Calculated properties

| Formula | Case | Method | Remark | C_Q(¹⁷O) [MHz] |
|---|---|---|---|---|
| amorphous InGaZnO4 (cooled at 270 K/ps) | O atom (bonded to 2 In, 1 Ga and 1 Zn at 1.83 to 2.21 Å), defect-free, quenched sample 1 | r2SCAN with semicore states | such values missed their lab check; a learned potential made the glass | -2.67 |